Simulation summary

| formula | symmetry | theory | stiffness matrix element C46 [GPa] |
|---|---|---|---|
| Y₄Ni₁₀Ga₂₁ | C2/m, #12 | DFT-r2SCAN | -4.7 |